Simulation summary

model Ru native oxide: disordered RuO<sub>2</sub> overlayer on Ru(0001), 3.8 OH per nm², reaction Mo(NMe2)4 → C8H23MoN4* + H* (by C-H scission; Mo(NMe2)4 = tetrakis(dimethylamido)molybdenum), 1.57 nm² of surface per supercell | RPBE//r2SCAN+rVV10 (remark: r2SCAN+rVV10 missed its lab check on barriers; includes a change of the surface's moments; includes a rearrangement of the surface; its electronic state is in doubt; one patch of a glass that a learned potential made) | ΔE‡ (from the adsorbed state) 0.49 eV
methylated amorphous SiO2 (a model of SiOCH), with 2.8 Si-CH3 and 1.4 OH per nm², carrying the product of O-H* + Mo(C6H6)2 → O-Mo(C6H6)(C6H6·H)*, reaction Mo(C6H6)(C6H6·H)* + H2 → MoH(C6H6)* + C6H6·H2, 1.45 nm² of surface per supercell | ωB97M-V//r2SCAN+rVV10 (remark: not checked against measurements; a lower path may exist; one patch of a glass that a learned potential made; the slab may have a lower form) | ΔE‡ (from the adsorbed state) 1.19 eV | saddle-point energy relative to the isolated reactants 1.11 eV
bare TiN(100) slab, reaction [C6H6N]* + W(CO)6 → [C6H6N]W(CO)5* + CO at a full inhibitor layer of aniline (bound by aniline → C6H6N* + ½ H2; 4.5 per nm²), 1.78 nm² of surface per supercell | r2SCAN+rVV10 (remark: not checked against measurements; from a constrained structure, not a true saddle; its electronic state is in doubt) | ΔE‡ (from the adsorbed state) 5.41 eV
clean W(110) surface, reaction Hf(MeCp)2Me2 → C14H19Hf* + H* (by C-H scission; Hf(MeCp)2Me2 = dimethylbis(methylcyclopentadienyl)hafnium) at a full inhibitor layer of acetic acid (bound by AcOH → C2H3O2* + ½ H2; 7.4 per nm²), less one molecule per cell,, 1.48 nm² of surface per supercell | rev-vdW-DF2//r2SCAN+rVV10 (remark: not checked against measurements; its electronic state is in doubt) | ΔE‡ (from the adsorbed state) 2.75 eV
wurtzite CoO(0001) with 5.7 bridging OH per nm² (a model of cobalt's native oxide), carrying the product of Ru(tmm)(CO)3 → C7H5O3Ru* + H* (by C-H scission, and then H2O leaves to the gas, taking the surface's OH with it), reaction Ru(CO)3(C4H5)* + H2 → Ru(CO)2(C4H5)(H2)* + CO, 1.40 nm² of surface per supercell | HSE06-D3(BJ)//r2SCAN+rVV10 (remark: not checked against measurements; a lower path may exist; the precursor's own reaction is doubtful) | ΔE‡ (from the adsorbed state) 2.64 eV | saddle-point energy relative to the isolated reactants 2.48 eV
HfO<sub>2</sub>(-111) (monoclinic, chlorinated, terminal Cl 2.3/nm², bridging Cl 6.9/nm²), reaction Cl* + Hf(OtBu)4 → OtBu* + HfCl(OtBu)3 (Hf(OtBu)4 = tetrakis(tert-butoxo)hafnium), 1.31 nm² of surface per supercell | ωB97M-V//r2SCAN+rVV10 (remark: r2SCAN+rVV10 missed its lab check on barriers; a higher saddle may lie on the way; crowded by its periodic images; includes the strain of a crowded layer) | ΔE‡ (from the adsorbed state) 2.19 eV | saddle-point energy relative to the isolated reactants 1.05 eV
AlN(0001), with NH2 on three in four of the top Al atoms and NH3 on the rest, carrying the product of Mo(cht)(CO)3 → Mo(cht)(CO)2* + CO, reaction Mo(cht)(CO)2* + H2 → Mo(cht)(CO)2(H2) (which leaves the surface), 1.00 nm² of surface per supercell | ωB97M-V//r2SCAN+rVV10 (remark: not checked against measurements; a higher saddle may lie on the way; an unconfirmed saddle; the polar slab has an unscreened field) | ΔE‡ (from the adsorbed state) 0.69 eV | saddle-point energy relative to the isolated reactants 0.59 eV
amorphous Al<sub>2</sub>O<sub>3</sub> surface with an OH density of 7.2 nm⁻², reaction O-H* + SiHCl3 → O-SiCl3* + H2, 1.11 nm² of surface per supercell | rev-vdW-DF2//r2SCAN+rVV10 (remark: r2SCAN+rVV10 missed its lab check on barriers; a higher saddle may lie on the way; includes a surface proton's move; one patch of a glass that a learned potential made; other bonds change too; the slab has a lower form) | ΔE‡ (from the adsorbed state) 0.65 eV